Calculated properties

binary-encounter-Bethe (BEB) theory on G0W0 levels//ωB97X-D3(BJ) run on gaseous AlH2(nPr), name: dihydrido(propyl)aluminium (remark: not checked against measurements) finished: Maxwellian electron-impact ionization rate coefficient at T_e = 2 eV = 3e-16 m³/s, Maxwellian electron-impact ionization rate coefficient at T_e = 3 eV = 2.7e-15 m³/s, Maxwellian electron-impact ionization rate coefficient at T_e = 5 eV = 1.9e-14 m³/s, Maxwellian electron-impact ionization rate coefficient at T_e = 10 eV = 9.6e-14 m³/s
r2SCAN on HSE06 geometries run on 2H-aluminum nitride, calcium-for-aluminum substitution next to a magnesium-for-aluminum substitution, charge +1, spin 3/2, about Cs symmetry, nucleus: Al with 4 N at 1.86 to 1.91 Å, 3.91 Å from the atom with the most spin, mean of 2 alike (remark: a state with opposed spins is lower; the ground state is unsure; the isotropic part lacks core polarization) finished: ²⁷Al isotropic hyperfine coupling constant = -8.64 MHz, ²⁷Al anisotropic hyperfine constant b (A∥ = a + 2b) = 0.23 MHz